{"compound": "amorphous phase of InGaZnO4 (3 K/ps quench)", "system": "O atom (bonded to 2 Ga and 2 Zn; 2.34 Å from the defect) at an O vacancy (charge 0; the missing O was bonded to 1 Ga and 2 Zn; nearest metals Ga at 1.4 Å, Zn at 1.8 Å, Zn at 1.9 Å, Ga at 2.9 Å and Ga at 3.0 Å)", "method": "LAK on r²SCAN geometries", "remark": "such values missed their lab check; a learned potential made the glass; the sign means little, as η is near 1", "¹⁷O quadrupole coupling constant (C_Q) [MHz]": 3.06}